rhombohedral AlIn3Fe2CoO10 (R3m) / LDA+U / spin-spiral rotation angle per unit length (generalized Bloch theorem): 360 ° per nm
Fe2MnAl (P4/mmm) / LDA / spin-spiral rotation angle per unit length (generalized Bloch theorem): 0 ° per nm
FeNi4GeTe2 (R3m) / LDA / spin-spiral rotation angle per unit length (generalized Bloch theorem): 305 ° per nm
orthorhombic NiMnGe (Pnma) / LDA / spin-spiral rotation angle per unit length (generalized Bloch theorem): 0 ° per nm